Calculated properties

## gas-phase reaction VI3 → VI2 + I
PBE0-D3(BJ) results
bond dissociation energy at 298 K (as an enthalpy): 200.4 kJ/mol
entropy of reaction, ΔS_rxn (T = 298 K, P = 1 bar): 117 J/(mol K)

## gas-phase reaction GeCl3(OCH2CF3) → GeCl3 + OCH2CF3
ωB97M(2)//PBE0-D3(BJ) results
remark: not checked against measurements
bond dissociation energy at 298 K (as an enthalpy): 367.2 kJ/mol

## gas-phase reaction Ti(NMe2)3(NC4H8) → Ti(NMe2)3 + NC4H8, NC4H8: pyrrolidino
r2SCAN-D4//PBE0-D3(BJ) results
remark: not checked against measurements
bond dissociation energy at 298 K (as an enthalpy): 317.0 kJ/mol

## gas-phase reaction Ge(nBu)Cl3 → GeCl3 + nBu
PBE0-D3(BJ) results
bond dissociation energy at 298 K (as an enthalpy): 309.2 kJ/mol
entropy of reaction, ΔS_rxn (T = 298 K, P = 1 bar): 198 J/(mol K)

## the gas-phase reaction GaH2(OMe) → GaH2 + OMe
PBE0-D3(BJ) results
remark: not checked against measurements
bond dissociation energy at 298 K (as an enthalpy): 371.3 kJ/mol
entropy of reaction, ΔS_rxn (T = 298 K, P = 1 bar): 155 J/(mol K)

## gas-phase reaction BiCl2I → BiCl2 + I
CCSD(T)//PBE0-D3(BJ) results
remark: not checked against measurements
bond dissociation energy at 298 K (as an enthalpy): 189.4 kJ/mol

## gas-phase reaction Si(CF3)(NMe2)3 → Si(CF3)(NMe2)2 + NMe2
ωB97M(2)//PBE0-D3(BJ) results
remark: not checked against measurements
bond dissociation energy at 298 K (as an enthalpy): 419.7 kJ/mol

## the gas-phase reaction TaEtF4 → TaF4 + Et
r2SCAN-D4//PBE0-D3(BJ) results
bond dissociation energy at 298 K (as an enthalpy): 259.5 kJ/mol